Simulation summary

a ZnAg2Ca3(100) slab (Cmmm) (12.8 Å thick film) was studied in GGA-PBEsol, where its work function equals 2.94 eV.